DFT results

Compound, Symmetry, System, Method, Result
Re3SnS4Te4, R3m, "P substituting for S (next to 3 Re), 1 in 16", DFT (r2SCAN), DOS near E_F (about ±0.4 eV) 0.400 states/eV per atom
BaGe3Zn, I4mm, "Au substituting for Zn (Au_{Zn}), substitution level 1/5", DFT (r2SCAN), DOS near E_F (about ±0.4 eV) 0.291 states/eV per atom
CGe5Sn2, Pm, -, LAK, DOS near E_F (about ±0.4 eV) 0.109 states/eV per atom
Ge6TaV2, C222, "Hf substituting for vanadium (Hf_{V}), substitution level 1/8", DFT (r2SCAN), DOS near E_F (about ±0.4 eV) 0.408 states/eV per atom
Rh9Ti2Zn, P4/mmm, "neutral Ti-on-Zn antisite (Ti_{Zn}), 48-atom supercell", DFT (PBEsol), DOS near E_F (about ±0.4 eV) 0.898 states/eV per atom
InRu3Sc4, P4/mmm, "neutral vacancy on the Ru sublattice (V_{Ru}) (site 2 of 3), 32-atom supercell", DFT (PBEsol), DOS near E_F (about ±0.4 eV) 0.500 states/eV per atom
V3Al, P4/mmm, -, DFT (r2SCAN), DOS near E_F (about ±0.4 eV) 0.800 states/eV per atom
AlFe2Hf, P4/mmm, "Zr substituting for Hf (Zr_{Hf}), with 25% zirconium", TPSS, DOS near E_F (about ±0.4 eV) 0.953 states/eV per atom; spin polarisation near the Fermi level -41.85 %; net spin magnetization integrated over the cell 2.679 μ_B; largest on-site spin moment 0.399 μ_B